DFT results

With ωB97M-V//ωB97X-D3(BJ), we obtain for gaseous MnCl(CO)3 (name: tricarbonylchloromanganese) (remark: not checked against measurements; far from the other functionals) an adiabatic ionisation potential (AIP) of 6.77 eV.
Calculations on gaseous LaFCl2 (name: dichlorofluorolanthanum) with r2SCAN-D4//ωB97X-D3(BJ) (remark: not checked against measurements) yield an adiabatic ionisation potential (AIP) of 9.74 eV, an EA_v of 1.21 eV, an EA_ad of 1.23 eV and an anion VDE of 1.40 eV.
Calculations on gaseous Si (name: silicon atom) with ωB97M-V//ωB97X-D3(BJ) (remark: not checked against measurements) yield an adiabatic ionisation potential (AIP) of 7.90 eV.
Calculations on gaseous GeCl(thf) (name: chloro(tetrahydrofuran)germanium) with ωB97M-V//ωB97X-D3(BJ) (remark: not checked against measurements) yield an adiabatic ionisation potential (AIP) of 5.86 eV.
Calculations on gaseous CH3SiH2CH2SiH2 with ωB97M-V//ωB97X-D3(BJ) (remark: not checked against measurements) yield an adiabatic ionization potential with rearrangement of the cation of 6.17 eV.
Calculations on gaseous C7H4N (SMILES N#Cc1cc[c]cc1) with ωB97M-V//ωB97X-D3(BJ) (remark: not checked against measurements) yield an adiabatic ionisation potential (AIP) of 8.73 eV.
Calculations on gaseous GaI (name: gallium monoiodide) with r2SCAN-D4//ωB97X-D3(BJ) (remark: not checked against measurements; the ion may have a lower form) yield an adiabatic ionisation potential (AIP) of 9.05 eV.
With CCSD(T)//ωB97X-D3(BJ), we obtain for gaseous PF3 (name: phosphorus trifluoride) (remark: not checked against measurements) an adiabatic ionisation potential (AIP) of 11.34 eV.
With r2SCAN-D4//ωB97X-D3(BJ), we obtain for gaseous SnOF (name: fluorooxotin) (remark: not checked against measurements; a ground state's spin is unsure) an adiabatic ionisation potential (AIP) of 10.08 eV.
Calculations on gaseous NCl2Br (name: bromodichloroamine) with PBE0-D3(BJ)//ωB97X-D3(BJ) (remark: not checked against measurements) yield an adiabatic ionisation potential (AIP) of 9.20 eV, an EA_v of 1.43 eV, an AEA (highly stretched anion) of 2.66 eV and a vertical electron detachment energy of the strongly stretched anion of 3.42 eV.
Calculations on gaseous ReMe3 (name: trimethylrhenium) with PBE0-D3(BJ)//ωB97X-D3(BJ) (remark: not checked against measurements) yield an adiabatic ionisation potential (AIP) of 6.34 eV, an EA_v of 0.21 eV, an EA_ad of 0.44 eV and an anion VDE of 0.93 eV.
With ωB97M-V//ωB97X-D3(BJ), we obtain for gaseous AlMe2 (name: dimethylaluminium) an adiabatic ionisation potential (AIP) of 5.99 eV.